DFT results

Q: What does hybrid DFT (HSE06) give for a cadmium atom occupying an aluminum lattice site (Cd_Al) in w-AlN (remark: not checked against measurements)?
A: The highest stable charge state is 1 e and the lowest stable defect charge state is -1 e.

Task: estimate the DD-RSH-CAM result for an arsenic atom occupying an oxygen lattice site (As_O) in monoclinic ZrO2 (on the 4e site with 3 Zr + 1 O neighbours at a mean 2.21 Å) (remark: a further charge may be stable; this method missed its lab check).
Answer: highest stable charge state 5 e and lowest stable defect charge state -1 e

Task: estimate the DD-RSH-CAM result for Ag on Zn's site in ZnInGaO4 (R3m) (remark: a further charge may be stable; this method missed its lab check).
Answer: highest stable charge state 1 e and lowest stable defect charge state -1 e

Task: estimate the DD-RSH-CAM result for a phosphorus atom occupying an oxygen lattice site (P_O) in α-Al2O3 (R-3c, #167) (remark: the carriers may be the host's own; a charge may not be stable; this method missed its lab check).
Answer: highest stable charge state 7 e

Task: estimate the r2SCAN with HSE06 band edges result for C on Dy's site in cubic Dy2O3 (on the 24d site with 6 O neighbours at a mean 2.28 Å) (remark: this method missed its lab check).
Answer: highest stable charge state 1 e and lowest stable defect charge state -3 e

Q: What does hybrid DFT (HSE06) give for interstitial silicon (Si_i) in alpha-As2Se3 (remark: a further charge may be stable; a lower state may be missing; this method missed its lab check)?
A: The highest stable charge state is 2 e and the lowest stable defect charge state is 0.00 e.

Task: estimate the r2SCAN with HSE06 band edges result for interstitial copper (Cu_i) in alpha-quartz GeO2 (remark: a lower state may be missing; a further charge may be stable).
Answer: highest stable charge state 2 e and lowest stable defect charge state 0.00 e

Task: estimate the r2SCAN with HSE06 band edges result for interstitial cobalt (Co_i) in zinc blende GaP (remark: a lower state may be missing).
Answer: highest stable charge state 1 e and lowest stable defect charge state -1 e

Task: estimate the DD-RSH-CAM result for interstitial gold (Au_i) in 2H-WSe2 (remark: a lower state may be missing; this method missed its lab check).
Answer: highest stable charge state 1 e and lowest stable defect charge state -1 e

Q: What does r2SCAN with HSE06 band edges give for a lithium atom occupying a gallium lattice site (Li_Ga) in CuAu-ordered Ga0.5Al0.5As (P-4m2, #115) (an ordered alloy) (remark: a further charge may be stable)?
A: The highest stable charge state is 0.00 e and the lowest stable defect charge state is -2 e.

Q: What does dielectric-dependent range-separated hybrid r2SCAN give for Bi_Se in free-standing monolayer 2H-MoSe2?
A: The most positive stable charge state is 1 e and the lowest thermodynamically stable charge state is -1 e.

Q: What does r2SCAN with HSE06 band edges give for an aluminum atom occupying a calcium lattice site (Al_Ca) in fluorite CaF2 (remark: this method missed its lab check)?
A: The highest stable charge state is 1 e and the lowest stable defect charge state is -1 e.